First-principles data

association complex formed by Ta(CH3)3Cl2 and GeH4 in the gas phase before they exchange ligands to yield TaH(CH3)2Cl2 and GeH3CH3, singlet spin state; ωB97X-D3(BJ); relative entropy at 298 K and 1 bar (vs. separated reactants): -112.7 J/(mol K); net charge of the first reactant fragment from Hirshfeld population analysis: 0.00 e